Task: estimate the rVV10 result for Co<sub>2</sub>NiGa<sub>3</sub> intermetallic in #123 (-1.5% biaxial strain in the (001) plane).
Answer: D(E) averaged from about 0.2 eV below to about 0.2 eV above E<sub>F</sub> 0.449 states/eV per atom

Q: What does hybrid DFT (HSE06) give for Ta6WPd in I4/mmm?
A: The D(E) averaged from about 0.2 eV below to about 0.2 eV above E<sub>F</sub> is 0.425 states/eV per atom, the G<sub>H</sub> is 86.48 GPa, the isotropic Young's modulus in the Voigt–Reuss–Hill (VRH) scheme is 229.7 GPa, the elastic modulus C<sub>11</sub> is 366.0 GPa, the elastic modulus C<sub>12</sub> is 160.2 GPa and the elastic modulus C<sub>13</sub> is 177.5 GPa.